CH3CHOH adsorbed on Ru(0001) with a precoverage of 2.9 CH2CHCH2 nm⁻², 1.02 nm² surface supercell by r2SCAN+rVV10//rev-vdW-DF2 (remark: the same calculation in rev-vdW-DF2 missed its lab check on clean surfaces) -> formation energy E_f with respect to gaseous CH4, H2O and H2 1.45 eV, change in adsorption energy relative to the clean surface (positive = weaker binding) 0.21 eV
extra O atom at an interstitial site near the amorphous HfO2/amorphous In3GaZn2O8 interface, in a-HfO2, 5.1 Å from interface 1, nearest neighbours 3 Hf + 1 O (q = +2) and 3 Hf (q = -2), E_F at the top of the a-In3GaZn2O8 valence band, vs. O2 molecules by HISS (remark: one site in one model; the defect moves or rebonds away from this site; a charge may be bound only by the small cell; not checked against measurements) -> formation energy (q = +1) 0.72 eV